Q: What does SevenNet-l3i5 (machine-learned potential) give for Pd3Co2NiSi3 in Pm, No. 6?
A: The B_0 is 181 GPa.

Q: What does DFT-LDA give for Pb2GeS3 in P-3m1 (+1.2% biaxial strain in the (0001) plane)?
A: The theoretical bandgap is 0.00 eV.

Task: estimate the HSE06@PBE result for potassium hexabromoselenate (K2SeBr6) in Fm-3m, No. 225.
Answer: theoretical bandgap 2.29 eV

Q: What does MACE-MPA-0 (machine-learned potential) give for Ba3HfTi2O9 in P-3m1?
A: The B_0 is 163 GPa.

Task: estimate the DFT (PBEsol) result for ordered Na0.5Li0.5S in P3m1, No. 156.
Answer: electron effective mass m* 0.50 mₑ

Task: estimate the DFT (PBE) result for KLiBr3 in R-3c.
Answer: ΔH_f -1.27 eV/atom

Q: What does rSCAN give for BaAl2TiO6 in P4/mmm, No. 123 (with the lattice vectors of BaAl2HfO6)?
A: The direction-averaged hole mass m_h (harmonic mean) is 1.871 mₑ.

Task: estimate the DFT (PBEsol) result for silver arsenate (Ag3AsO4) in P-43n, No. 218 (with the lattice vectors of Ag3PO4) (remark: without LO-TO splitting).
Answer: highest optical phonon frequency at Γ 756 cm^-1

Q: What does LAK give for Mn4Ir3RhSi4 in Pm (remark: doubtful: it includes the strain energy of another functional's geometry)?
A: The ΔH_f is -0.70 eV/atom.

Q: What does DFT (PBE) give for ordered Cd0.5Zn0.5S in P-4m2, No. 115 (with the lattice vectors of CdZnSe2) (remark: doubtful)?
A: The mean electronic dielectric constant ε_∞ is 6.574 and the static refractive index n(0) averaged over directions is 2.564.

Q: What does PBE+D3(BJ) give for ordered BiSbSe1.5Te1.5 in R3m, No. 160 (uniaxial [1-100] strain of -1%)?
A: The mean strain normal to the load axis is 0.332 %.

Q: What does PET-MAD-S 1.6+D3(BJ) (machine-learned potential) give for Sb2Se2Te in R3m, No. 160 (+3% biaxial strain parallel to (0001), zero out-of-plane strain)?
A: The energy difference ΔE with respect to the unstrained lattice is 14.76 meV/atom and the average in-plane normal stress (+ tensile, − compressive) is 2.601 GPa.